Computed values

compound  space group  case  method  result
α-strontium metasilicate  -  Au_Si center (site 2 of 2), 1 in 6  HSE06 hybrid DFT  lattice parameter along the a axis 12.28 Å; b 7.299 Å; c-axis length 11.00 Å; doped-site bond distance d_avg, averaged over the 4 nearest neighbours 1.972 Å; relative variation of the volume per atom 2.212 %
Mg1 Rh1 Zr1  P4/nmm  Pb_Mg center, 1 in 18  r2SCAN meta-GGA  lattice parameter along the a axis 3.267 Å; c-axis length 10.27 Å; doped-site bond distance d_avg, averaged over the 14 nearest neighbours 3.109 Å; relative variation of the volume per atom 0.414 %
Ga1 Ge1 Mn1  P4/nmm  Bi_Ge center, 1 in 8  DFT (PBEsol)  lattice parameter along the a axis 3.940 Å; c-axis length 5.767 Å; doped-site bond distance d_avg, averaged over the 9 nearest neighbours 2.785 Å; relative variation of the volume per atom 3.520 %
As1 Cd2 Hg1 I3  Pm  -  r2SCAN meta-GGA  lattice parameter along the a axis 7.518 Å; b 4.606 Å; c-axis length 7.877 Å